Simulation summary

B1WC gives cubic Ba2AlTaO6 in Fm-3m a calculated band-gap energy of 5.07 eV. SevenNet-0 (machine-learned potential) predicts that Ca2SnSe2S2 in Pbam has a transverse acoustic velocity vT in polycrystalline form of 2.040 km/s and a Debye temperature (elastic) of 229.4 K. PBEsol+SOC gives tetragonal Mn2FeAl in P4/mmm a DOS within ~0.2 eV of EF of 0.788 states/eV per atom, a largest atomic spin magnetic moment of 1.832 μ_B and a maximum absolute site-resolved orbital moment m_orb of 0.038 μ_B. r2SCAN meta-GGA gives NbFePtPd in I-4m2 (on the lattice of VFePtPd) (remark: without LO-TO splitting) a highest phonon wavenumber at q = 0 (without LO–TO splitting) of 214 cm-1. TASK predicts that trigonal SiAsH in P3m1 has a calculated minimum direct energy gap of 4.084 eV. DD-PBE0 predicts that triclinic GePb2Si2C4Sn in P1 (-1% uniaxial strain along [001]) has a calculated band-gap energy of 1.04 eV. SCAN+rVV10 predicts that Co2AuSi2 in P4/mbm (remark: doubtful: it includes the strain energy of another functional's geometry) has a ΔEf of -0.29 eV atom⁻¹. r2SCAN+rVV10 predicts that orthorhombic Ni2Al in Cmc21 (at 2.5 GPa) has a calculated band-gap energy of 0.00 eV. HISS gives orthorhombic LaCo3Pd2 in Cmmm (-3% uniaxial strain along [010]) (remark: doubtful: the cells may be in different spin or electronic states, so their differences needn't come from the stated change) a cell volume per atom of 17.5 A^3/atom. GFN1-xTB (tight binding) predicts that tetragonal Ag2ZnI4 in P-42m has a Debye temperature (elastic) of 118.3 K. DFT-LDA predicts that orthorhombic Ga5P4Sb in Imm2 (+1% biaxial strain in the (100) plane) has a calculated minimum direct energy gap of 0.526 eV. DFT-LDA predicts that rhombohedral Pb3MgS2Se2 in R3m (remark: doubtful: the gap is so narrow that the bands may be inverted) has a direction-averaged hole mass mh (harmonic mean) of 0.142 m_e. DFT-LDA gives CaTlSeCl in R3m a cell volume per atom of 27.6 A^3/atom. HISS+SOC predicts that KRbCdSnCl6 in R3 has a cell volume per atom of 30.0 A^3/atom. DFT (PBEsol) gives Ba2MgS2Cl2 in I4/mmm a bulk modulus B of 42 GPa. r2SCAN meta-GGA predicts that tetragonal Mg2NbPd3 in P4/mmm has an a of 2.938 Å, a lattice constant c of 10.94 Å, a mass per unit volume of 8.104 g cm⁻³ and a nearest-neighbor distance averaged over all atoms of 2.746 Å.